Calculated properties

We ran PBE+D3 on ordered CdS0.5Se0.5 (space group R3m) and found that its lowest zone-center optical phonon frequency (negative if imaginary) is 33.24 cm^-1.
We ran PET-OMat-S (machine-learned potential) on Al8C3Sn3 (space group C2/m) and found that its lowest zone-center optical phonon frequency (negative if imaginary) is -284.1 cm^-1.
We ran GFN1-xTB (tight binding) on ordered Ge0.875Sn0.125 (space group P3m1) (biaxial ε_∥ = -1.5%, (0001) plane) and found that its lowest zone-center optical phonon frequency (negative if imaginary) is 29.35 cm^-1.
When PbSnO3 (space group Amm2) (+2.25% biaxial strain in the (010) plane, other dimensions held) is calculated with LDA, the lowest zone-center optical phonon frequency (negative if imaginary) is -79.67 cm^-1.
We ran PBE+D3(BJ) on MoSSe (space group P-6m2) (+1% uniaxial deformation along [0001], cell otherwise fixed) and found that its lowest zone-center optical phonon frequency (negative if imaginary) is 31.67 cm^-1.
When SnPb3S4 (space group Pm-3m) is calculated with LDA, the lowest zone-center optical phonon frequency (negative if imaginary) is -65.36 cm^-1.
We ran GFN1-xTB (tight binding) on Ga2In3PAs4 (space group R3m) and found that its lowest zone-center optical phonon frequency (negative if imaginary) is 11.45 cm^-1.
When ZnHgSSe (space group P3m1) is calculated with GGA-PBEsol, the lowest zone-center optical phonon frequency (negative if imaginary) is 34.14 cm^-1.
We ran PET-OMAD-S (machine-learned potential) on Al3Ga2Sb4As (space group R3m) and found that its lowest zone-center optical phonon frequency (negative if imaginary) is 33.26 cm^-1.
We ran PET-MAD-S 1.6+D3(BJ) (machine-learned potential) on InTaS2Se2 (space group Pm) and found that its lowest zone-center optical phonon frequency (negative if imaginary) is -60.49 cm^-1.
We ran r²SCAN on PbSi2 (space group I-4m2) and found that its lowest zone-center optical phonon frequency (negative if imaginary) is 43.63 cm^-1.
We ran PET-MAD-S 1.6 (machine-learned potential) on potassium calcium triiodide (space group P4/mbm) and found that its lowest zone-center optical phonon frequency (negative if imaginary) is -38.16 cm^-1.